Calculated properties

Task: estimate the DFT-HSE06 result for the (010) surface of La2Fe2Al2C [C2/m] (10.5 Å film).
Answer: calculated E_gap 0.00 eV

Task: estimate the DFT-r2SCAN result for a neutral W vacancy (site 1 of 2) in W2MoVTe8 [P3m1] (36-atom cell) (remark: doubtful: the moment doesn't fit the electron count, so bands are partly filled on this k-mesh).
Answer: total spin moment per cell 3.341 Bohr magnetons and largest local magnetic moment (spin contribution) 1.238 Bohr magnetons

Q: What does HISS give for Cu5Sn [F-43m, No. 216]?
A: The electronic density of states near the Fermi level (within about 0.4 eV) is 0.313 states/eV per atom.

Q: What does DFT-r2SCAN give for a (010) thin film of Co2Hf2Zn (thickness ≈ 10 Å, indices referred to the ordered cell, Cu substituted for the outermost Co)?
A: The work function Φ is 4.27 eV.